Calculated properties

We ran LAK on r2SCAN geometries on a Zn atom (bonded to 4 O and 1 H; to 5 O without the defect; 1.93 Å from the defect) at interstitial H (charge -1; as H on metal; nearest metals Zn at 1.7 Å, Zn at 1.9 Å, In at 2.3 Å, Zn at 2.5 Å and Zn at 3.1 Å) in amorphous In-Ga-Zn oxide (In:Ga:Zn = 5:1:6) (remark: such values missed their lab check; a learned potential made the glass; usually not the lowest form at this charge; includes a lasting rearrangement of the glass) and found that its quadrupole coupling C_Q of ⁶⁷Zn is -34.4 MHz.